{"formula": "orthorhombic BiNiO3", "sg": "Pnma, orthorhombic", "xc": "OFR2", "remark": "doubtful: a missing or small moment may come from starting with too little spin, or none", "DOS within ~0.4 eV of EF [states/eV per atom]": 0.430}